{"formula": "third transition state in the aqueous cleavage of the Si-O bond of Si(OSiH3)(OH)F-OSiH3 (a cluster model of SiO2) by acid hydrolysis with H3O⁺", "case": "3 further explicit waters, etchant at 1 mol/L, associative path; at this point: Si-O breaks", "xc": "B3LYP-D4/C-PCM", "length of the Si–O bond to the leaving group [Å]": 2.246, "magnitude of the unstable-mode frequency [cm⁻¹]": 140}
{"formula": "fourth transition state in the aqueous cleavage of the Si-O bond of Si(OH)F2-OSiH3 (a cluster model of SiO2) by HF2⁻", "case": "6 further explicit waters, etchant at 1 mol/L, associative path; at this point: Si-O breaks", "xc": "B3LYP-D4/C-PCM", "length of the Si–O bond to the leaving group [Å]": 2.535, "magnitude of the unstable-mode frequency [cm⁻¹]": 63}